Computed values

Compound; Space group; System; Method; Remark; Result; experiment
rhombohedral ScGaZnO4; R3m; (0001) plane strained biaxially by +1.5%; r²SCAN; -; mean atomic volume 11.4 Å^3/atom; -
MgTeO4; I-4; -; MACE-MPA-0+D3(BJ) (machine-learned potential); -; lowest Γ-point phonon frequency excluding acoustic modes (imaginary reported as negative) 98.27 cm-1; -
monoclinic NiWSe4; P2/c; -; PBEsol+DMFT; -; "highest long-lived on-site d-electron moment in the paramagnetic (PM) phase 0.126 μ_B; largest instantaneous d-shell magnetic moment 0.960 μ_B; quasiparticle mass enhancement 1/Z 1.122"; -
tetragonal Ca2ZnY; P4mm; -; PBEsol; -; "lowest Γ-point phonon frequency excluding acoustic modes (imaginary reported as negative) 90.57 cm-1; 300 K lattice-scattering resistivity in the basal plane 93.83 μΩ-cm; ρph(300 K) along c 89.25 μΩ-cm; EPC constant λ 0.472; electron mean free path at 300 K 3.000 nm"; -
CdHg4STe4; Imm2; -; r²SCAN; -; "volumetric mass density 7.256 g/cc; average nearest-neighbor distance 2.767 Å; lattice parameter a 4.574 Å; unit-cell parameter b 4.580 Å; cell parameter along the c axis 31.84 Å; average Cd-site bond length (4 nearest neighbors) 2.716 Å"; -
tetragonal Fr2NbSeCl5; I4mm; -; r2SCAN+D3(BJ)-ATM; -; mh* (harmonic average over directions) 1.596 m_0; -
La2ZrScGe2; Immm; -; r2SCAN+D3(BJ)-ATM; -; computed band gap 0.00 eV; -
cubic HfPtSi; F-43m; +2% uniaxial deformation along [001], cell otherwise fixed; PBE0; -; computed band gap 2.42 eV; -
orthorhombic YPt2Zn3; Imm2; -; MACE-MPA-0 (machine-learned potential); -; lowest Γ-point phonon frequency excluding acoustic modes (imaginary reported as negative) 56.42 cm-1; -
CaRhNiGa2; I-4m2; -; PBEsol; -; E_f -0.56 eV per atom; -
orthorhombic ordered Ga0.25Sc0.25In0.5N; Cmmm; -; GW (G0W0@HSE06); -; computed lowest direct bandgap 1.999 eV; -
tetragonal CsCaP; P4/nmm; -; r2SCAN+D4; -; mean atomic volume 34.6 Å^3/atom; -
orthorhombic ordered BaS0.2Se0.8; Immm; -; PBEsol; -; "G_VRH 23.39 GPa; E_VRH 59.07 GPa; νH 0.263; isotropic aggregate VP 3.824 km s⁻¹; polycrystalline transverse sound velocity 2.170 km s⁻¹"; -
ReCr5; P2/m; -; PBEsol+DMFT; -; computed band gap 0.00 eV; -
orthorhombic HfTa2C2; Immm; -; PBEsol; -; compression modulus 230 GPa; -
CaSc2ZrO6; R3; +3.6% shear strain between [11-20] and [0001]; r2SCAN0; -; computed band gap 7.21 eV; -
cubic SrHfIrAl; F-43m; -; LDA; -; "threshold energy for strong absorption (10 per micrometer) 1.230 eV; power reflection coefficient at 589 nm 62.54 %; refractive index n (λ = 589 nm) 4.708; imaginary part of the refractive index at 589 nm 4.206; refractive index n (λ = 193 nm) 1.204; imaginary part of the refractive index at 193 nm 2.130"; -
orthorhombic ordered Mg0.4Cd0.6S; Imm2; (100) plane strained biaxially by +1%; PBEsol; -; total (electronic + ionic) dielectric constant 8.4; -
monoclinic CdN6; C2; -; PET-MAD-S 1.6 (machine-learned potential); doubtful: the cell is unstable against strain in DFT; compression modulus 17 GPa; CdN6 (Pbca): bulk modulus = 29 GPa
CaYCuAg; F-43m; -; r²SCAN; -; mean atomic volume 22.6 Å^3/atom; -
hexagonal diamond Si; -; -; r²SCAN; -; "lowest Γ-point phonon frequency excluding acoustic modes (imaginary reported as negative) 109.7 cm-1; κl,avg (300 K) 128.2 W/m-K; κ_lat ⊥ c at 300 K 132.8 W/m-K; phonon thermal conductivity along the c-axis at 300 K 118.8 W/m-K; directionally averaged lattice thermal conductivity at 300 K without isotope scattering 136.2 W/m-K"; "Si (diamond cubic, Fd-3m): thermal conductivity = 150 W/(m K) (300 K); Si (diamond, Fd-3m): thermal conductivity = 1.48 W/(cm K) (300 K)"
rhombohedral Cd3SnTe4; R-3m; -; MACE-MPA-0 (machine-learned potential); -; mean atomic volume 29.8 Å^3/atom; -
tetragonal Cs2SnF3Br; I4mm; -; r²SCAN; -; CBM effective mass 0.53 m_0; -
tetragonal Na2TlPS4; I-42m; -; MACE-MPA-0 (machine-learned potential); -; E_f -0.73 eV per atom; -